Computed values

formula; space group; system; theory; result
tungsten disulfide; -; sulfur recoil atom, 2H polytype, bonded to 3 W, 150-atom cell at 0 K, at r2SCAN+rVV10's lattice, kicked along [-0.18 -0.82 1 0.12], 50° from pointing at a bonded neighbour, on a line that passes 0.8 Å from the W atom 3.9 Å ahead, one trajectory after a recoil of 11.9 eV; r2SCAN molecular dynamics; "recoil atom kinetic energy after 42.22 fs 1.34 eV; recoil atom kinetic energy after 60.51 fs 0.54 eV; recoil atom kinetic energy after 92.26 fs 0.34 eV; recoil atom kinetic energy after 133.67 fs 0.11 eV; recoil atom kinetic energy after 199.03 fs 0.16 eV; recoil atom kinetic energy after 294.58 fs 0.16 eV"
GaP; F-43m; recoiling Ga atom, bonded to 4 P, 144-atom cell at 0 K, kicked about 3° off [110], 38° from pointing at a bonded neighbour, on a line that passes 0.2 Å from the Ga atom 3.9 Å ahead, one trajectory after a recoil of 14.3 eV; r2SCAN molecular dynamics; "recoil atom kinetic energy after 6.61 fs 13.37 eV; recoil atom kinetic energy after 8.46 fs 12.78 eV; recoil atom kinetic energy after 12.3 fs 11.26 eV; recoil atom kinetic energy after 18.58 fs 9.01 eV; recoil atom kinetic energy after 25.54 fs 7.63 eV; recoil atom kinetic energy after 38.59 fs 5.27 eV"
aluminum fluoride; -; aluminum recoil atom, α-AlF3 structure, bonded to 6 F, 176-atom cell at 0 K, kicked along [-0.73 1 -0.27 0.68], 43° from pointing at a bonded neighbour, on a line that passes 0.8 Å from the F atom 3.6 Å ahead, one trajectory after a recoil of 29.7 eV; r2SCAN molecular dynamics; "recoil atom kinetic energy after 36.16 fs 3.97 eV; recoil atom kinetic energy after 53.35 fs 1.84 eV; recoil atom kinetic energy after 80.09 fs 0.58 eV; recoil atom kinetic energy after 123.17 fs 0.55 eV; recoil atom kinetic energy after 181.71 fs 0.15 eV; recoil atom kinetic energy after 272.7 fs 0.21 eV"
disilicon dinitride oxide; -; silicon recoil atom, sinoite structure, axes c < b < a, bonded to 3 N and 1 O, 200-atom cell at 0 K, kicked along [-1 0.3 -0.33], 23° from pointing at a bonded neighbour, on a line that passes 0.6 Å from the O atom 1.5 Å ahead, one trajectory after a recoil of 32.6 eV; r2SCAN molecular dynamics; "recoil atom kinetic energy after 3.76 fs 21.81 eV; recoil atom kinetic energy after 5.33 fs 13.65 eV; recoil atom kinetic energy after 8.01 fs 8.32 eV; recoil atom kinetic energy after 11.59 fs 6.16 eV; recoil atom kinetic energy after 16.57 fs 4.39 eV; recoil atom kinetic energy after 24.46 fs 2.81 eV"
InGaAs2; -; recoiling Ga atom, CuAu-ordered zinc blende structure, bonded to 4 As, 144-atom cell at 0 K, kicked along [-0.41 -1 -0.02], 41° from pointing at a bonded neighbour, on a line that passes 1.3 Å from the As atom 4.7 Å ahead, one trajectory after a recoil of 24.8 eV; r2SCAN molecular dynamics; "recoil atom kinetic energy after 58.98 fs 1.44 eV; recoil atom kinetic energy after 88.17 fs 1.25 eV; recoil atom kinetic energy after 131.69 fs 0.02 eV; recoil atom kinetic energy after 199.23 fs 0.23 eV; recoil atom kinetic energy after 292.18 fs 0.35 eV; recoil atom kinetic energy after 438.83 fs 0.35 eV"
InP; F-43m; recoiling P atom, bonded to 4 In, 144-atom cell at 0 K, kicked along [-0.08 -1 -0.75], 33° from pointing at a bonded neighbour, on a line that passes 0.7 Å from the P atom 4.1 Å ahead, one trajectory after a recoil of 15.7 eV; r2SCAN molecular dynamics; "recoil atom kinetic energy after 3.42 fs 15.07 eV; recoil atom kinetic energy after 5.77 fs 13.83 eV; recoil atom kinetic energy after 8.23 fs 11.82 eV; recoil atom kinetic energy after 12.41 fs 8.27 eV; recoil atom kinetic energy after 17.25 fs 7.80 eV; recoil atom kinetic energy after 26.49 fs 8.65 eV"
boron nitride; F-43m, No. 216; nitrogen recoil atom, bonded to 4 B, 184-atom cell at 0 K, kicked along [1 0.08 0.09], 55° from pointing at a bonded neighbour, on a line that passes 0.5 Å from the N atom 3.6 Å ahead, one trajectory after a recoil of 29.7 eV; r2SCAN molecular dynamics; "recoil atom kinetic energy after 25.77 fs 0.36 eV; recoil atom kinetic energy after 39.66 fs 0.68 eV; recoil atom kinetic energy after 57.88 fs 0.41 eV; recoil atom kinetic energy after 88.25 fs 0.42 eV; recoil atom kinetic energy after 129.63 fs 0.08 eV"